When CaY<sub>2</sub>SnN [#123] is calculated with PBEsol, the electronic density of states near the Fermi level (within about 0.4 eV) is 0.406 states/eV per atom. When the (110) face of LaRhP [#109] (4.3 Å thick film) is calculated with PET-MAD-S 1.6 (machine-learned potential), the surface formation energy is 1.21 J/m^2. When ThNiPb [F-43m] is calculated with PBEsol (remark: doubtful: the gap is so narrow that the bands may be inverted), the electron effective mass m* is 0.24 m_0. When the (110) face of Ta<sub>5</sub>WC<sub>6</sub> [#12] (8.9 Å thick film) is calculated with MACE-MPA-0 (machine-learned potential), the surface formation energy is 2.23 J/m^2. When Si substituting for Al (site 2 of 4) in InAl4PAs4 [Imm2] (1 in 20) is calculated with HSE06 (remark: doubtful: it includes the strain energy of another functional's geometry), the ΔE<sub>sub</sub> is 2.37 eV. We ran r2SCAN on a Rh atom occupying a Ta lattice site (site 1 of 2) in beta-BiTaO<sub>4</sub> (substitution level 1/4) and found that its net spin magnetisation per cell is 1.999 μ_B and its largest local spin magnetic moment μ<sub>spin</sub> is 0.927 μ_B. We ran r2SCAN on Y4CuSn8 [Pmm2] (remark: doubtful) and found that its electronic density of states near the Fermi level (within about 0.4 eV) is 0.344 states/eV per atom. When the (001) surface of Cu2HfSSe2 [C2/m] (13.3 Å film) is calculated with HISS, the calculated minimum direct energy gap is 1.758 eV. When the (110) face of FeCoSb<sub>4</sub> [#10] (8.4 Å thick film) is calculated with PBEsol (remark: doubtful), the mean nearest-neighbor separation is 2.462 Å, the distance between the top and bottom atomic planes of the slab is 6.473 Å and the minimum atomic pair distance r<sub>min</sub> is 2.441 Å. When Ti5C3Si2 [C2/m] is calculated with PET-MAD-S 1.6 (machine-learned potential), the mean atomic volume is 12.4 Å3/atom. When the (100) surface of GdMn2Si2 [I4/mmm] (3.9 Å film) is calculated with r2SCAN, the electronic density of states near the Fermi level (within about 0.2 eV) is 0.685 states/eV per atom, the DOS spin polarization near E<sub>F</sub> is 34.89 % and the largest local spin magnetic moment μ<sub>spin</sub> is 7.209 μ_B. We ran PET-OMAD-S (machine-learned potential) on In5GaAl2N2P6 [Cm] and found that its formation energy is -0.19 eV per atom.